AgB [P-3m1]
functional: PBEsol
mean density of states in a window of roughly ±0.2 eV centred on EF: 0.345 states/eV per atom
⟨vF⟩: 7.940 10⁵ m/s
ħω_p (directional average): 7.825 eV
Drude ħω_p (ab-plane component): 8.218 eV
Drude ħω_p (c-axis component): 6.973 eV
directionally averaged resistivity–mean free path product: 7.792 10⁻¹⁶ Ω m²

Nb3VSi2C2 [P3m1]
functional: TPSS
mean density of states in a window of roughly ±0.2 eV centred on EF: 0.398 states/eV per atom